We ran HSE06 hybrid DFT on cubic TlCs3F6 (Fm-3m, no. 225) and found that its calculated energy gap is 5.6 eV.

We ran r2SCAN meta-GGA on monoclinic Au3K4F13 (C2/m, no. 12) and found that its calculated min. direct gap is 1.83 eV.